Computed values

Mn3Pt intermetallic (space group Pm-3m), +3% biaxial strain in the (110) plane
functional: WC
net magnetic moment μ: 0.6 μ_B/atom